PBEsol+SOC run on cubic FeGaPb in F-43m (remark: not the ground state) finished: density of states within about 0.2 eV of the Fermi level = 1.107 states/eV per atom, largest spin moment on one atom = 2.171 μB, largest orbital moment on one atom, in size = 0.166 μB
r2SCAN meta-GGA run on orthorhombic ScZnGaIn in Pmmm finished: density of states within about 0.2 eV of the Fermi level = 0.291 states/eV per atom, mean Fermi velocity = 8.333 10⁵ m/s, Drude plasma energy (mean over directions) = 5.671 eV, resistivity times mean free path, ρλ (mean over directions) = 14.18 10⁻¹⁶ Ω m²
HSE12s+SOC run on hexagonal YRuAl in P-6m2 finished: density of states within about 0.2 eV of the Fermi level = 0.523 states/eV per atom, mean Fermi velocity = 5.774 10⁵ m/s
optPBE-vdW run on Au4InSn3 in Pmm2 finished: density of states within about 0.2 eV of the Fermi level = 0.368 states/eV per atom